DFT results

formula; case; method; remark; E_seg relative to a substitutional site in bulk CuAl2 (negative if bound) [eV]
Zn substituting for Al at the (112)[1-10] symmetric tilt grain boundary in θ-CuAl2; substituting on the most open Al site, one solute atom per 0.83 nm²; r²SCAN; not checked against measurements; -0.19